First-principles data

Calculations on a C atom (bonded to 2 C and N) of intact adsorbed aniline on amorphous Si3N4 terminated with 4.3 F and 4.3 NH per nm² (coverage = 0.86/nm2) with r2SCAN ΔSCF on r2SCAN+rVV10 geometries (remark: not checked against measurements; one small patch, and a learned potential made the glass; the surface is metastable, as it has a lower form) yield a C 1s core-electron binding energy shift (ΔCEBE) relative to C bonded to N and 2 C in an isolated aniline molecule of -0.09 eV, an initial-state part of the C 1s shift (relative to C bonded to N and 2 C in gaseous aniline) of 1.06 eV and a final-state (screening) part of the C 1s shift (relative to C bonded to N and 2 C in gaseous aniline) of -1.15 eV.
Calculations on a C atom (bonded to O and Co; C-O 1.14 Å, C-Co 1.78 Å; one of 3 alike) of intact adsorbed dicobalt hexacarbonyl tert-butylacetylene on bare α-Al2O3(0001) (coverage 0.73 per nm²) with HSE06 ΔSCF on r2SCAN+rVV10 geometries (remark: not checked against measurements; a bond of the surface opens; less sure, as electrons probably drifted into a level that the hole pulls down) yield a core-level C 1s binding-energy shift (relative to C bonded to O and Co in gaseous CCTBA, a mean over 6 such atoms) of -0.05 eV.